Calculated properties

Q: What does r²SCAN+rVV10 give for C$_{16}$H$_{10}$AgClN$_2$O$_4$ (space group Pc)?
A: The C$_{46}$ is -3.2 GPa.

Q: What does r²SCAN give for PmScS$_3$ (space group Pnma)?
A: The a-axis electron effective mass is 1.8 m_e, the electron effective mass along the c axis is 2.0 m_e and the electron mass parallel to the b-axis is 2.3 m_e.